Simulation summary

Ca2MoWO8 in #82, superlattice with 1/1 periodicity by MVS (remark: doubtful) → hole conductivity effective mass (directional harmonic mean) 2.153 m_e
ScSeF in P4/nmm by r2SCAN → hole conductivity effective mass (directional harmonic mean) 0.472 m_e
α-AgGaO2 in R-3m by r2SCAN+D3(BJ) (remark: doubtful) → hole conductivity effective mass (directional harmonic mean) 0.701 m_e
cubic perovskite yttrium orthoaluminate in #221 by r2SCAN → hole conductivity effective mass (directional harmonic mean) 0.756 m_e, median energy of optical excitations 9.125 eV
MgZnPN3 in #8, superlattice with 2/2 periodicity by HSE06 → hole conductivity effective mass (directional harmonic mean) 1.979 m_e
Fe4Ti2SiGe in #123, superlattice with 3/3 periodicity by PBEsol (remark: doubtful: the gap is so narrow that the bands may be inverted) → hole conductivity effective mass (directional harmonic mean) 0.301 m_e
BaSrMg2P2H2 in #156, superlattice with 1/1 periodicity by PBEsol → hole conductivity effective mass (directional harmonic mean) 0.470 m_e, isotropic shear modulus μ (Hill approximation) 29.98 GPa, Young's modulus (Voigt–Reuss–Hill average) 73.70 GPa, c11 113.7 GPa, c12 54.17 GPa, c13 27.11 GPa
NaCuMnTeSe in P3m1, 1 + 1 superlattice by r2SCAN → hole conductivity effective mass (directional harmonic mean) 0.323 m_e, max. atomic spin moment ms 4.341 Bohr magnetons
α-cristobalite germanium oxide in #92 by r2SCAN → hole conductivity effective mass (directional harmonic mean) 2.637 m_e
chalcopyrite cadmium silicon arsenide by r2SCAN → hole conductivity effective mass (directional harmonic mean) 0.161 m_e
lithium niobate-type magnesium metatitanate by r2SCAN → hole conductivity effective mass (directional harmonic mean) 1.927 m_e
BaSrGaNbO6 in #166, superlattice with 2/2 periodicity by r2SCAN (remark: doubtful) → hole conductivity effective mass (directional harmonic mean) 1.265 m_e
BaSbO3 in #12 by PBEsol (remark: doubtful) → hole conductivity effective mass (directional harmonic mean) 0.621 m_e
BaSr2TeSe2 in Cc by r2SCAN → hole conductivity effective mass (directional harmonic mean) 0.467 m_e
Y2C3N6 in #12 by r2SCAN (remark: doubtful) → hole conductivity effective mass (directional harmonic mean) 1.570 m_e
InGaP2 in #65, superlattice with 1/1 periodicity by PBEsol → hole conductivity effective mass (directional harmonic mean) 0.202 m_e
HfTiS4 in #164, superlattice with 2/2 periodicity by HSE06+D3 → hole conductivity effective mass (directional harmonic mean) 0.291 m_e
Rb2KCu3AsP in #160 by r2SCAN → hole conductivity effective mass (directional harmonic mean) 1.155 m_e
hafnium dioxide in #31 by r2SCAN (remark: doubtful) → hole conductivity effective mass (directional harmonic mean) 3.193 m_e
RuPSe in #14 by PBEsol → hole conductivity effective mass (directional harmonic mean) 0.548 m_e
Ag2AlFeCl6I2 in #1, superlattice with 1/1 periodicity by r2SCAN (remark: doubtful) → hole conductivity effective mass (directional harmonic mean) 1.905 m_e
Ba2GaNbO6 in #225 by r2SCAN (remark: doubtful) → hole conductivity effective mass (directional harmonic mean) 1.318 m_e
ZnCdAs4 in #17, superlattice with 2/2 periodicity by OFR2 → hole conductivity effective mass (directional harmonic mean) 0.216 m_e
chalcopyrite magnesium germanium arsenide by LDA → hole conductivity effective mass (directional harmonic mean) 0.107 m_e
SrAgBiS3 in P21/m by r2SCAN (remark: doubtful) → hole conductivity effective mass (directional harmonic mean) 1.345 m_e
hexagonal La2O3 in P-3m1 by HSE06 (remark: doubtful) → hole conductivity effective mass (directional harmonic mean) 1.616 m_e
TiPt2Se3S3 in #146, superlattice with 1/1 periodicity by r2SCAN+D3(BJ) → hole conductivity effective mass (directional harmonic mean) 1.299 m_e
B4SbAsP2 in #6, superlattice with 1/1 periodicity by PBEsol (remark: doubtful: the gap is so narrow that the bands may be inverted) → hole conductivity effective mass (directional harmonic mean) 0.335 m_e
Cs3Rb3TeSe5 in #157, superlattice with 1/1 periodicity by LDA (remark: doubtful) → hole conductivity effective mass (directional harmonic mean) 1.491 m_e
cubic LaAlO3 in Pm-3m by PBEsol (remark: doubtful) → hole conductivity effective mass (directional harmonic mean) 0.883 m_e
AuInGeS4 in #82 by r2SCAN (remark: doubtful) → hole conductivity effective mass (directional harmonic mean) 0.710 m_e
CaTlSeBr in #160 by r2SCAN+rVV10 → hole conductivity effective mass (directional harmonic mean) 0.551 m_e